Calculated properties

H-decorated N_O defect in the near-interface region of a-Al2O3 on bixbyite In2O3(001), depth into In2O3 (bixbyite) from interface 1: 7.2 Å | HSE06 (remark: one site in one model; the passivant doesn't stay bonded at the defect; an unsure charge correction; this method missed its lab check) | transition level above valence band of bixbyite In2O3 (+4/0): 1.25 eV